Simulation summary

When Hf2S3Se (P-3m1) is calculated with r2SCAN+D3(BJ), the volume per atom is 23.1 Å^3/atom.

When RbIn$_{2}$TlSe$_{4}$ (P$\bar{6}$m2) (+2% (10$\bar{1}$0) biaxial strain, out-of-plane dimension fixed) is calculated with DFT (PBEsol), the calculated E$_{g}$^dir is 0.888 eV.